Calculated properties

Q: What does PBE give for Ca3Be2F10 [P-1]?
A: The V/N is 13.1 Å³ per atom.